DFT results

| Formula | Space group | System | Theory | Remark | Mean electron mass [electron masses] | expt. |
|---|---|---|---|---|---|---|
| C18H12 | C2/c | at 1.5 GPa | HISS | - | 0.96 | - |
| Tl₃WO₃F₃ | R3 | - | BEEF-vdW | - | 0.89 | - |
| Cs₂LiYI₆ | Fm-3m | +1% uniaxial strain along [110] | TASK | doubtful | 1.24 | - |
| C₁₀H₃Br₂Cl₂IN₂ | P1 | at 2 GPa | PBEsol+D3(BJ) | doubtful | 2.81 | - |
| C₂H₈ClN₅O | P-1 | -1.5% uniaxial strain along [001] | rVV10 | doubtful | 4.09 | - |
| Nb2O5 | C2/m | +3.38% shear strain between [100] and [010] | PBEsol | - | 0.71 | unstrained Nb2O5 (phase not stated): electron mass = 3 m_e (density-of-states) |
| C7H7NO3S | P-1 | - | r²SCAN+rVV10 | - | 2.57 | - |
| Bi2Si2O7 | C2/m | -0.5% biaxial strain in the (001) plane | LDA | - | 0.73 | - |
| SiI₃At | Pmn2₁ | - | r²SCAN+D3(BJ) | - | 1.39 | - |
| CsRbHgTe | P4₂22 | - | r2SCAN | doubtful | 0.37 | - |
| YAl₃B₂N₆ | P3m1 | at 10 GPa | SCAN | doubtful | 1.84 | - |
| LiZnBN2 | I-4m2 | - | HSE06 | - | 0.45 | - |
| RbNaAg2Te2 | P-3m1 | - | r2SCAN | - | 0.11 | - |
| Cs₂NaLi₂Br₅ | P1 | P1 order | PBEsol | - | 0.35 | - |
| ZnTe | F-43m | +1.2% shear strain between [110] and [001] | HSE06 | - | 0.11 | unstrained ZnTe (cubic (Td), F-43m): electron mass = 0.12 m_e (single crystal) |
| 3R-molybdenum(IV) sulfide | R3m | - | v2-sregTM | - | 0.64 | MoS2 (P63/mmc): electron mass = 0.85 m_e (approximate, electron-doped surface layer, density of order 1e13 cm-2, ARPES) |
| TiCl2 | Fmm2 | -0.5% biaxial strain in the (010) plane | rVV10 | doubtful | 1.14 | - |
| Cd₂GeSiN₄ | I-42m | - | MS-B86bl | - | 0.15 | - |
| BaPdS2 | Cmcm | -1% biaxial strain in the (001) plane | HSE06 | - | 0.51 | - |
| fcc argon | Fm-3m | - | SCAN+rVV10 | - | 0.53 | electron mass = 0.45 m_e (solid, from Wannier series of CH3I impurity, impurity exciton spectra) |
| RbTe | P-62m | at 0.5 GPa | r2SCAN | - | 0.28 | - |
| RbLiH₂Br₂Cl₂ | C2 | - | r2SCAN | - | 0.44 | - |
| Mg₂Cd₂S₃Te | R3m | - | LMBJ | - | 0.29 | - |
| BaSrHfS₄ | Cmmm | - | PBEsol | doubtful | 0.23 | - |